DFT results

Pt3B2 (10-10) surface (R-3c), 6.8 Å film | PET-OMAD-S (machine-learned potential) | γ_surf 1.89 J/m²
LaNa3Cl6 (11-20) surface (R-3), 10.5 Å film | optB86b-vdW | VBM depth below vacuum 6.90 eV
Sn2Ca3SrO8 (Amm2) | r2SCAN (remark: doubtful: the cell and its end members may not have kept one structure) | mixing energy relative to Sr2SnO4 and Ca2SnO4 in the I4/mmm structure 7.183 meV per atom
Au2YMg (P63/mmc), Cd at the Mg position, 1 in 8 | r2SCAN | lattice parameter a 4.647 Å | lattice parameter c 9.021 Å | average of the 6 shortest interatomic distances from the doping site 2.847 Å | change in average atomic volume 0.269 %
Ba2RhNi2 (R-3m) | SevenNet-0 (machine-learned potential) | formation energy from the elements -0.24 eV per atom
BiSbAs2 (Pm), neutral Sb on the Bi site, 32-atom cell | r2SCAN | average outward movement of the atoms coordinating the defect site -0.041 Å | largest host-atom relaxation distance 0.074 Å
chalcopyrite zinc tin diphosphide (I-42d), Rh at the Zn position, 1 in 10 | r2SCAN | energy of substitution 1.25 eV
GaV4C2 (Cmcm) | PBEsol | density of states within about 0.4 eV of the Fermi energy 0.636 states/eV per atom
alpha-ditantalum carbide (P-3m1), Zn at the Ta position, 1 in 18 | r2SCAN+SOC | density of states within about 0.4 eV of the Fermi energy 0.259 states/eV per atom
InPt3 (C2/m), neutral interstitial H atom, 32-atom cell | r2SCAN | density of states within about 0.4 eV of the Fermi energy 0.558 states/eV per atom
VS2 (vanadium(IV) sulfide) (Cmce), free-standing 2D crystal, 1 layer | mBEEF | maximum local spin moment 1.131 Bohr magnetons
WCr2, (001) film, about 13 Å thick, with V for the outermost Cr | r2SCAN+SOC (remark: doubtful) | density of states within about 0.2 eV of the Fermi energy 0.562 states/eV per atom | maximum local spin moment 1.734 Bohr magnetons | largest absolute orbital contribution to an atom's magnetic moment 0.065 Bohr magnetons
RbBr4 (P1), I at the Br position (site 1 of 8), 1 in 24 | r2SCAN | lattice parameter a 5.795 Å | cell parameter along the b axis 7.517 Å | lattice parameter c 9.222 Å | average of the 2 shortest interatomic distances from the doping site 2.900 Å | change in average atomic volume 1.186 %
Ge2Si (P2/m) | GLLB-SC | calculated direct gap E_g,dir 0.807 eV
Cr2NbSe6, free-standing 2D crystal | PBEsol | electron work function 5.29 eV
SnGe2Si9 (Cm), Pb at the Sn position, 1 in 4 | DSH | calculated widest gap in the density of states around E_F 0.833 eV | calculated E_gap (HOMO-LUMO) 0.833 eV
InNi2Zr2 (110) surface (Cmmm), 15.0 Å film | LDA (remark: doubtful: it includes the strain energy of another functional's geometry) | γ_surf 2.15 J/m²
CoIr2Ru, (100)-oriented film, about 8 Å thick ({110} on the underlying tetragonal axes), with Ni for the outermost Ru | HISS | density of states within about 0.2 eV of the Fermi energy 0.507 states/eV per atom | spin polarization near E_F -4.30 % | maximum local spin moment 2.494 Bohr magnetons
Mo13V2 (P-1) | HSE06 (remark: doubtful: it includes the strain energy of another functional's geometry) | formation energy from the elements -0.07 eV per atom
Pt8Pd (I4/mmm), (110) surface, 11.7 Å film | HSE06 | density of states within about 0.2 eV of the Fermi energy 1.239 states/eV per atom
Al2Ru3Mo (P4/mmm) | PBEsol | lowest optical phonon frequency at Γ (imaginary shown as negative) 120.7 cm-1
RhTi7 (100) surface (Immm), 6.1 Å film | r2SCAN | γ_surf 2.11 J/m²
Sn3PS4F3 (R3), neutral Sn-on-S antisite (site 2 of 2), 33-atom cell | HSE06 | calculated widest gap in the density of states around E_F 1.319 eV | calculated E_gap (HOMO-LUMO) 1.319 eV
TiSnO3 (Pm), Ag at the Sn position, 1 in 6 | PBEsol | energy of substitution 2.41 eV